- intermetallic YNi₆Al₆ (No. 71): r2SCAN volume 13 Å³ per atom
- americium chloride (AmCl₅) (No. 2): r2SCAN+rVV10 n-type DOS effective mass 1.8 m₀, Nc at 300 K 6.1e+19 cm⁻³, spacing of the two lowest conduction bands in the spin channel of the CBM 1.81 eV, exchange splitting between the conduction band minima of the two spin channels 1.78 eV, hole mass 2.2 m₀, mh* (DOS) 2.2 m₀